Computed values

Pd3NiSi4 (Pm), neutral Si-on-Pd antisite (site 3 of 3), 32-atom cell, from the pure elements by GGA-PBEsol → ΔE_f 2.6 eV
GeSi13 (R3, #146), neutral Cu in an interstitial position, 28-atom cell, Si-rich growth conditions by LDA (remark: doubtful: it includes the strain energy of another functional's geometry) → ΔE_f 1.3 eV
BBr2O3RbZn2 (R32, #155), neutral missing Br atom, 36-atom supercell, elemental reference states by r²SCAN → ΔE_f 3.9 eV
Al3Ga2InSb6 (Pm, #6), neutral missing Ga atom (site 1 of 2), 48-atom supercell, elemental reference states by TPSS (remark: doubtful: it includes the strain energy of another functional's geometry) → ΔE_f 1.9 eV